low-density amorphous InGaZnO4 (5.53 g/cm³), O atom (bonded to 3 In and 1 Zn; 3.24 Å from the defect) at interstitial H (charge -1; as a hydroxyl; nearest metals Zn at 2.4 Å, Zn at 2.5 Å, Zn at 2.7 Å, In at 3.2 Å and Ga at 3.3 Å) / r²SCAN (remark: not checked against measurements; a learned potential made the glass; it may ionize in a larger cell; metals trap two of the electrons, and in HSE06 such forms are almost never as stable as charge +1; includes a lasting rearrangement of the glass; without the cell's charged background, about 0.2 eV higher per unit of positive charge; with the core hole its sign may differ) / O 1s binding energy shift in the initial-state approximation, relative to the O mean in the pristine film 0.36 eV / initial-state ΔBE(O 1s) vs. the same atom without the defect 0.09 eV